First-principles data

1. additional N atom in a-TaC, in one simulation cell, at the highest saddle point of the most favorable long-range diffusion path, 1.91, 1.98 and 2.00 Å from neighboring Ta atoms, excluding zero-point energy: RPBE on rescaled r2SCAN geometries (remark: not checked against measurements; a cell of the glass isn't fully settled; the settled glass's own saddles weren't calculated, which makes the barrier unsure; the chain of hops may not join up in DFT; for H in metallic glasses such barriers are mostly above the measured ones; a learned potential made the glass) energy barrier to permeation per permeating atom measured from gas-phase N2 2.12 eV